Computed values

Q: What does r²SCAN give for orthorhombic Ge1 Ni1 S1 (space group Pca2$_1$, No. 29)?
A: The electron density of states mass is 1.4 m_e, the effective density of conduction states at 300 K is 4.1e+19 per cm³, the distance to the next conduction band is 0.00 eV, the hole mass is 0.54 m_e, the hole density of states mass is 2.0 m_e and the effective density of valence states at 300 K is 6.9e+19 per cm³.

Task: estimate the r²SCAN result for rhombohedral N8 Na4 U3 Zr1 (space group R$\bar{3}$m, No. 166).
Answer: electron density of states mass 16 m_e, effective density of conduction states at 300 K 1.5e+21 per cm³, distance to the next conduction band of its spin 0.00 eV, hole density of states mass 27 m_e, effective density of valence states at 300 K 3.5e+21 per cm³ and distance to the next valence band of its spin 0.00 eV

Task: estimate the r²SCAN result for InGaS2 (space group I4/mcm).
Answer: electron density of states mass 0.33 m_e, effective density of conduction states at 300 K 4.7e+18 per cm³, distance to the next conduction band 2.90 eV, hole mass 0.53 m_e, hole density of states mass 1.1 m_e and effective density of valence states at 300 K 2.8e+19 per cm³

Task: estimate the r²SCAN+rVV10 result for monoclinic Cs2 Np1 Sn1 Te4 (space group P2/m, No. 10).
Answer: electron density of states mass 6.0 m_e, effective density of conduction states at 300 K 3.7e+20 per cm³, distance to the next conduction band of its spin 0.02 eV, hole mass 0.96 m_e, hole density of states mass 1.2 m_e and effective density of valence states at 300 K 3.5e+19 per cm³

Task: estimate the r²SCAN+rVV10 result for rhombohedral Hg1 P1 (space group R$\bar{3}$m, No. 166).
Answer: electron density of states mass 0.55 m_e, effective density of conduction states at 300 K 1e+19 per cm³, distance to the next conduction band 0.26 eV, hole mass 0.29 m_e, hole mass within layers 0.29 m_e and hole density of states mass 1.1 m_e

Q: What does r²SCAN+U give for cubic Ni1 O6 Sr2 Te1 (space group Fm$\bar{3}$m, No. 225)?
A: The electron density of states mass is 0.33 m_e, the effective density of conduction states at 300 K is 4.7e+18 per cm³, the distance to the next conduction band of its spin is 0.80 eV, the hole mass is 1.1 m_e, the hole density of states mass is 2.4 m_e and the effective density of valence states at 300 K is 9.5e+19 per cm³.

Q: What does r²SCAN+rVV10 give for monoclinic Ac1 Bi2 Rb3 S6 (space group C2/m, No. 12)?
A: The electron density of states mass is 1.1 m_e, the effective density of conduction states at 300 K is 3.1e+19 per cm³, the distance to the next conduction band is 0.76 eV, the hole mass is 2.5 m_e, the hole density of states mass is 4.9 m_e and the effective density of valence states at 300 K is 2.7e+20 per cm³.

Q: What does r²SCAN+rVV10 give for SbI3Br2Cl6 (space group P-1)?
A: The electron density of states mass is 3.9 m_e, the effective density of conduction states at 300 K is 1.9e+20 per cm³, the distance to the next conduction band is 0.53 eV, the hole mass is 3.0 m_e, the hole density of states mass is 5.5 m_e and the effective density of valence states at 300 K is 3.2e+20 per cm³.

Task: estimate the r²SCAN result for ZnBeSe2 (space group Cm).
Answer: electron density of states mass 0.25 m_e, effective density of conduction states at 300 K 3.1e+18 per cm³, distance to the next conduction band 0.15 eV, hole mass 0.74 m_e, hole density of states mass 0.94 m_e and effective density of valence states at 300 K 2.3e+19 per cm³

Task: estimate the r²SCAN result for orthorhombic O6 Pb1 Ra1 Si2 (space group Cmcm, No. 63).
Answer: electron density of states mass 1.3 m_e, effective density of conduction states at 300 K 3.8e+19 per cm³, distance to the next conduction band 0.28 eV, hole mass 3.5 m_e, hole density of states mass 8.4 m_e and effective density of valence states at 300 K 6.1e+20 per cm³

Q: What does r²SCAN give for Na2LiInF6 (space group P21/c)?
A: The electron density of states mass is 0.67 m_e, the effective density of conduction states at 300 K is 1.4e+19 per cm³, the distance to the next conduction band is 1.53 eV, the hole mass is 20 m_e, the hole density of states mass is 30 m_e and the effective density of valence states at 300 K is 4.1e+21 per cm³.

Task: estimate the r²SCAN+rVV10 result for orthorhombic Cl3 Cu2 Fr1 (space group Cmcm, No. 63).
Answer: electron density of states mass 0.38 m_e, effective density of conduction states at 300 K 5.9e+18 per cm³, distance to the next conduction band 2.07 eV, hole mass 6.1 m_e, hole density of states mass 4.8 m_e and effective density of valence states at 300 K 2.7e+20 per cm³